First-principles data

Compound	Space group	Case	Functional	Result
Ag3Pt	I4/mmm, tetragonal	constrained to the PtZn3 lattice	HSE06	calculated band gap 0.00 eV
ScTl5Zr4	P4/mmm, tetragonal	-	PET-OMat-S (machine-learned potential)	energy of formation -0.11 eV/atom
IrSe4Sn	P2/m, monoclinic	-	r2SCAN+D3(BJ)-ATM	volume 22.3 Å³/atom
HfSi3O8	P2/m	-	LDA	calculated band gap 1.66 eV